{"formula": "magnesium at the Σ7 (111) twist grain boundary in fcc Cu", "case": "Cu-site substitution, solute areal density 2.58 nm⁻²", "xc": "DFT-r2SCAN", "remark": "the solute changed the boundary's structure", "min. Mg-Cu interatomic distance, d_min [angstrom]": 2.40, "Bader-analysis charge state of the magnesium solute (negative = electrons gained) [e]": 1.59, "normal expansion relative to the clean grain boundary [angstrom]": 0.07}